DFT results

* BaSrAg2S2F2 (P4mm): r2SCAN strontium electric field gradient (Vzz) 3.25 ×10²¹ V/m², quadrupole asymmetry parameter for strontium 0.00, magnitude of CQ(Sr) 23.9 MHz, highest nuclear quadrupole resonance frequency of strontium 3.99 MHz, fluorine electric field gradient (Vzz) -1.22 ×10²¹ V/m², quadrupole asymmetry parameter for fluorine 0.09
* platinum monoboride (PtB) (I4/mmm, No. 139): r2SCAN boron electric field gradient (Vzz) -1.73 ×10²¹ V/m², quadrupole asymmetry parameter for boron 0.00, magnitude of CQ(B) 1.70 MHz, highest nuclear quadrupole resonance frequency of boron 0.850 MHz
* BaV2O5 (Pmmn, No. 59): r²SCAN+U barium electric field gradient (Vzz) 8.74 ×10²¹ V/m², quadrupole asymmetry parameter for barium 0.75, magnitude of CQ(Ba) 49.9 MHz, highest nuclear quadrupole resonance frequency of barium 27.2 MHz, vanadium electric field gradient (Vzz) 8.56 ×10²¹ V/m², quadrupole asymmetry parameter for vanadium 0.69
* CaLa2MgO (P4/mmm, No. 123): r²SCAN+rVV10 calcium electric field gradient (Vzz) -2.31 ×10²¹ V/m², quadrupole asymmetry parameter for calcium 0.00, magnitude of CQ(Ca) 2.28 MHz, highest nuclear quadrupole resonance frequency of calcium 0.488 MHz, lanthanum electric field gradient (Vzz) -11.0 ×10²¹ V/m², quadrupole asymmetry parameter for lanthanum 0.41